Calculated properties

Compound  System  Functional  Weight of B-centered 2p orbitals in the vertical-ionization hole orbital [%]  Weight of H-centered 1s orbitals in the vertical-ionization hole orbital [%]  Weight of As-centered 4p orbitals in the vertical-ionization hole orbital [%]  Proportion of the orbital vacated on vertical ionisation lying outside the occupied shells of the free atoms [%]  RMS radius of the vertically ionized orbital [Å]
gaseous BMe2(AsH3)  name: (arsine)dimethylboron  ωB97M-V//ωB97X-D3(BJ)  48  30  9  10  2.0